Crystal  System  Functional  Remark  Result
gaseous nBuNH2  name: butylamine  ωB97M-V//ωB97X-D3(BJ)  -  energy change of the cation on relaxation from the neutral geometry -0.68 eV
gaseous ZrCl(NH2)  name: amidochlorozirconium  ωB97M-V//ωB97X-D3(BJ)  a ground state's spin is unsure  energy change of the cation on relaxation from the neutral geometry -0.20 eV; ΔE for anion relaxation from the neutral equilibrium structure -0.11 eV
gaseous CuCl(PF3)  name: chloro(trifluorophosphine)copper  ωB97M-V//ωB97X-D3(BJ)  -  energy change of the cation on relaxation from the neutral geometry -0.19 eV; ΔE for anion relaxation from the neutral equilibrium structure -0.75 eV
gaseous AsH2I  name: iodoarsine  ωB97M-V//ωB97X-D3(BJ)  the ion may have a lower form  energy change of the cation on relaxation from the neutral geometry -0.05 eV
gaseous Zn(O2CH)  name: (formato)zinc  ωB97M-V//ωB97X-D3(BJ)  -  energy change of the cation on relaxation from the neutral geometry -0.24 eV; energy of the relaxed, rearranged anion relative to the anion at the neutral geometry -0.45 eV
gaseous LaCl2  name: lanthanum dichloride  ωB97M-V//ωB97X-D3(BJ)  -  energy change of the cation on relaxation from the neutral geometry -0.10 eV; ΔE for anion relaxation from the neutral equilibrium structure -0.08 eV
gaseous FeF(CO)2  name: dicarbonylfluoroiron  ωB97M-V//ωB97X-D3(BJ)  a ground state's spin is unsure  energy change of the cation on relaxation from the neutral geometry -0.62 eV
gaseous SeCl(NHMe)  name: chloro(methylamido)selenium  ωB97M-V//ωB97X-D3(BJ)  -  energy change of the cation on relaxation from the neutral geometry -0.50 eV
gaseous Ga(NCO)  name: (isocyanato)gallium  ωB97M-V//ωB97X-D3(BJ)  -  energy change of the cation on relaxation from the neutral geometry -0.61 eV; ΔE for anion relaxation from the neutral equilibrium structure -0.12 eV
gaseous AlCl(NMe2)2  name: chlorobis(dimethylamido)aluminium  ωB97M-V//ωB97X-D3(BJ)  -  energy change of the cation on relaxation from the neutral geometry -0.30 eV
gaseous HfCl2(NEtMe)  name: dichloro(ethylmethylamido)hafnium  ωB97M-V//ωB97X-D3(BJ)  -  E(cation//rearranged cation) − E(cation//neutral) -0.49 eV; ΔE for anion relaxation from the neutral equilibrium structure -0.07 eV
gaseous Rh(thd)  name: (2,2,6,6-tetramethyl-3,5-heptanedionato)rhodium  ωB97M-V//ωB97X-D3(BJ)  a ground state's spin is unsure; spin-contaminated  energy change of the cation on relaxation from the neutral geometry -0.15 eV; ΔE for anion relaxation from the neutral equilibrium structure -0.20 eV